B19 VPt [Pmma, orthorhombic] / r²SCAN / DOS within ~0.2 eV of EF 0.949 states/eV per atom / mean magnitude of the group velocity on the Fermi surface 3.382 10⁵ m/s / orientationally averaged unscreened plasma frequency 5.189 eV / (ρλ)_avg over directions 7.808 10⁻¹⁶ Ω m²